B2GP-PLYP-D3(BJ)//ωB97X-D3(BJ) predicts that the gas-phase dissociative ionization e⁻ + P(SH)3 → P(SH)2⁺ + SH + 2 e⁻ (remark: not checked against measurements) has a thermochemical onset at 0 K of 9.87 eV.
B2GP-PLYP-D3(BJ)//ωB97X-D3(BJ) gives the gas-phase dissociative ionization e⁻ + SnF4(NHMe2) → SnF3(NHMe2) + F⁺ + 2 e⁻ (remark: not checked against measurements) a thermochemical onset at 0 K of 22.15 eV.
B2GP-PLYP-D3(BJ)//ωB97X-D3(BJ) gives SeS⁺ formation from gas-phase SeS2 (e⁻ + SeS2 → SeS⁺ + S + 2e⁻) (remark: not checked against measurements) a thermochemical onset at 0 K of 11.14 eV.
PBE0-D3(BJ)//ωB97X-D3(BJ) gives the BF(OH) + F⁻ channel of DEA to gaseous BF2(OH) (remark: not checked against measurements) a thermochemical onset at 0 K of 3.84 eV.
CCSD(T)//ωB97X-D3(BJ) gives the gas-phase DEA channel In(allyl) + e⁻ → allyl⁻ + In (remark: not checked against measurements; a structure keeps a stray imaginary mode) a thermochemical onset at 0 K of 1.44 eV.
ωB97M-V//ωB97X-D3(BJ) gives the gas-phase dissociative electron attachment e⁻ + SiMe2(OSiMe3)2 → SiMe2(OSiMe3) + OSiMe3⁻ (parent molecule: octamethyltrisiloxane) (remark: not checked against measurements) a thermochemical onset at 0 K of 3.23 eV.
PBE0-D3(BJ)//ωB97X-D3(BJ) gives electron ionization of gaseous BiBr with loss of a neutral bromine atom to leave Bi⁺ + 2e⁻ (remark: not checked against measurements; an atom's spin-orbit lowering may be too small) a thermochemical onset at 0 K of 10.08 eV.
ωB97M-V//ωB97X-D3(BJ) predicts that the gas-phase dissociative electron attachment e⁻ + SiMe3(NC4H8) → SiMe3⁻ + NC4H8 (ligand: pyrrolidino) (remark: not checked against measurements) has a thermochemical onset at 0 K of 3.20 eV.